Computed values

InCuIrTi (space group F-43m) (lattice fixed to that of ZrIrCuIn) was studied in PET-OMat-S (machine-learned potential), where its longitudinal wave velocity of the polycrystalline aggregate equals 3.310 km/s, its isotropic aggregate V<sub>S</sub> equals 0.759 km/s and its elastic Debye temperature θ<sub>D</sub> equals 99.93 K.
Within LDA, Nb<sub>2</sub>Sn<sub>2</sub>PtS<sub>10</sub> (space group P-3m1) is found to have a density of states within about 0.4 eV of the Fermi energy of 0.277 states/eV per atom.
Ga<sub>2</sub>B<sub>2</sub>As<sub>3</sub>Sb (space group P3m1) (biaxially strained by +1% in the (10-10) plane) was studied in r2SCAN, where its cell parameter along the c axis equals 12.84 Å, its calculated density equals 5.384 g/cm3, its mean nearest-neighbour distance equals 2.251 Å, its shortest Sb–neighbor distance in the first coordination shell equals 2.517 Å, its maximum distance from Sb to its first-shell neighbors equals 2.639 Å and its (10-10) out-of-plane strain equals -0.660 %.
Au<sub>2</sub>Cr (space group Pnma) (at p = 12 GPa) was studied in PBEsol, where its net magnetic moment μ equals 0.00 μ_B/atom.
Within LDA, Cr<sub>3</sub>Ge (space group Fm-3m) (biaxially strained by +0.5% in the (111) plane) (remark: doubtful) is found to have a strain energy per atom of 0.797 meV per atom and an average in-plane normal stress (+ tensile, − compressive) of 2.174 GPa.
WMo2S2Se4 (space group Cm) (-1.2% biaxial strain in the (001) plane) was studied in PET-OMAD-S+D3(BJ) (machine-learned potential), where its strain energy per atom equals 2.538 meV per atom and its average in-plane normal stress (+ tensile, − compressive) equals -1.956 GPa.
C<sub>24</sub>H<sub>15</sub>F<sub>6</sub>O<sub>8</sub>AsS<sub>8</sub> (space group P-1) was studied in r2SCAN+D3(BJ), where its ΔH<sub>f</sub> equals -0.47 eV per atom.
ZnHfO3 (space group R-3) was studied in r2SCANh, where its calculated band gap E<sub>g</sub> equals 5.57 eV.